DFT results

We ran rev-vdW-DF2 on Ir(cyclo[CCHCHCHCH])(C2H4)2 on Ir(211) and found that its shortest Ir(adsorbate)–Ir(surface) bond length is 2.61 Å, its nearest-neighbour C_ads–Ir_surf distance is 2.09 Å, its nearest-neighbour H_ads–Ir_surf distance is 1.95 Å, its maximum Ir-C bond length within the adsorbate is 2.14 Å, its maximum C-C bond length within the adsorbate is 1.51 Å and its C–H bond length in the adsorbate is 1.18 Å.